At the PET-OMat-S (machine-learned potential) level, niccolite (nickel arsenide) shows a lowest ω_opt(Γ) (< 0 if imaginary) of 123.5 cm^-1. According to PET-OMAD-S+D3(BJ) (machine-learned potential), CsBa2AsBr2 [P-6m2] has a lowest ω_opt(Γ) (< 0 if imaginary) of 40.83 cm^-1.